DFT results

Crystal; Space group; System; Method; Remark; Result
Heusler HfCo2Sn; Fm-3m; Ni substituting for Co, 1 in 16; DFT (PBEsol); doubtful; cell spin magnetic moment 13.59 Bohr magnetons
Ac3O4I; P4/mmm, tetragonal; Te substituting for I (TeI), 1 in 4; r2SCAN meta-GGA; -; "cell spin magnetic moment 1 Bohr magnetons; maximum spin magnetic moment on a single atom 0.441 Bohr magnetons"